Calculated properties

C13H9BrO (space group P-1) | r2SCAN+rVV10 | mean Bader basin volume (C): 10.6 Å³ | mean Bader basin volume (H): 6.2 Å³ | mean Bader basin volume (O): 17.4 Å³ | mean Bader basin volume (Br): 37.5 Å³